Computed values

Task: estimate the MN15-L result for TiHf₄Se₈Te₂ (P3m1, #156).
Answer: theoretical E_gap 0.00 eV

Task: estimate the PBEsol result for InGaS₂ (R-3m, #166).
Answer: theoretical E_gap 0.00 eV

Q: What does RS-DDH give for BiLuSr₂O₆ (C2/m, #12) ((010) in-plane biaxial strain of +1.6%)?
A: The theoretical E_gap is 3.88 eV.

Task: estimate the HSE06+D3(BJ) result for PtTi₂S₆ (P-3m1, #164) (using the Hf₂PtS₆ cell parameters).
Answer: theoretical E_gap 0.73 eV